First-principles data

We ran r²SCAN-D4/SMD//B3LYP-D4 on the Si(GeH3)(SiH3)(OH)-H + H2O2 reaction (aqueous Si-H oxidation, cluster model of SiGe) (3 additional explicit water molecules, 1 M etchant, stepwise oxidation, alternative to the lowest pathway found) (remark: this method missed its lab check) and found that its Gibbs energy barrier at 25 °C (largest rise from the reactants or any minimum reached first) is 88.4 kJ/mol.